Calculated properties

TiWRh3Co3 (P-4m2) was studied in r²SCAN+rVV10, where its average DOS within approximately ±0.4 eV of the Fermi level equals 0.714 states/eV per atom. Within LDA, a neutral Li vacancy in Na2LiTaS4 (P-42m) (32-atom cell) is found to have a total magnetic moment per cell of 1 μ_B and a largest local magnetic moment (spin contribution) of 0.104 μ_B. Ba2Bi2NiTe2O12 (R-3) was studied in HSE06, where its net magnetic moment μ equals 0.11 μB per atom. Within SOGGA, a neutral missing carbon atom (v_C) (site 3 of 3) in Ti3Ta2Al2C3 (R3m) (40-atom simulation cell) is found to have an average DOS within approximately ±0.4 eV of the Fermi level of 0.436 states/eV per atom. Within HSE06, KHS(100) surface (Cmcm) (7.0 Å thin film) is found to have a slab thickness between the outermost nuclei of 6.481 angstrom and a min. internuclear distance of 1.336 angstrom. Within LDA, a neutral missing platinum atom (v_Pt) (site 2 of 4) in Ca2Pt7GaSi3 (I-4m2) (26-atom simulation cell) is found to have an average DOS within approximately ±0.4 eV of the Fermi level of 0.301 states/eV per atom. A neutral missing zirconium atom (v_Zr) (site 1 of 3) in HfZr3NbN5 (R3m) (30-atom supercell, elemental reference states) was studied in HSE06 (remark: doubtful: it includes the strain energy of another functional's geometry), where its formation enthalpy equals 2.24 eV. Within LDA, YbRu2Ge2(100) surface (I4/mmm) (4.2 Å thin film) is found to have an average DOS within approximately ±0.2 eV of the Fermi level of 1.048 states/eV per atom. Within r²SCAN+D3(BJ), Lu2O3(0001) surface (R-3c) (9.8 Å thin film) is found to have an IP of 3.39 eV. Within GW (G0W0 from PBEsol), a neutral missing sulfur atom (v_S) (site 1 of 3) in Mg2Zn3S3Te2 (R3m) (30-atom simulation cell) is found to have a calculated largest E_g near the Fermi energy of 1.406 eV and a calculated energy separation between the highest filled and lowest empty states of 1.406 eV. A sheet of ZrS2I2 (P-1) (2 layers) was studied in HSE06+D3, where its CBM depth below vacuum equals 4.34 eV. Within HISS, BaYCuSe3(010) surface (P21/m) (4.1 Å thin film) is found to have an IP of 5.87 eV. A neutral missing niobium atom (Va_Nb) in Ta3Nb2VC6 (C2/m) (36-atom simulation cell) was studied in r2SCAN, where its average DOS within approximately ±0.4 eV of the Fermi level equals 0.330 states/eV per atom. Mo7CrN8 (P3m1) was studied in AM05, where its average DOS within approximately ±0.4 eV of the Fermi level equals 0.423 states/eV per atom. BaAlAsPO8 (P3m1) was studied in optB88-vdW (remark: doubtful: it includes the strain energy of another functional's geometry), where its enthalpy of formation equals -2.39 eV/atom. Within HSE06, Sr3InAlSi2 (Imm2) (remark: doubtful: it includes the strain energy of another functional's geometry) is found to have an enthalpy of formation of -0.43 eV/atom. VRh3 (P63/mmc) was studied in rev-vdW-DF2, where its average DOS within approximately ±0.4 eV of the Fermi level equals 0.745 states/eV per atom. A neutral missing antimony atom (v_Sb) (site 1 of 2) in Pd12CuSb3 (P4/mmm) (32-atom simulation cell) was studied in AM05, where its average DOS within approximately ±0.4 eV of the Fermi level equals 0.775 states/eV per atom. Within HSE06, MgAgCl3(11-20) surface (R-3) (6.5 Å thin film) is found to have an IP of 7.98 eV. Within HSE12, Be3Cd12As2Se13 (I-4) (dopants on mutually distant sites) (remark: doubtful: it includes the strain energy of another functional's geometry) is found to have an energy change ΔE on forming the pair from isolated defects of -0.097 eV. Within r2SCAN, a neutral Te vacancy (next to 2 Ti and 1 Zr) in a sheet of ZrTi3Te8 (36-atom cell) is found to have a calculated energy separation between the highest filled and lowest empty states of 0.000 eV. IrAsTe(001) surface (P21/c) (12.4 Å thin film) was studied in r2SCAN, where its CBM depth below vacuum equals 4.57 eV. Within PET-OMat-S (machine-learned potential), Ru2Co(11-20) surface (P-6m2) (7.9 Å thin film) is found to have a surface energy σ of 2.87 J/m². CdHg4S5(010) surface (Cm) (4.2 Å thin film) was studied in LDA (remark: doubtful: it includes the strain energy of another functional's geometry), where its surface energy σ equals 0.39 J/m².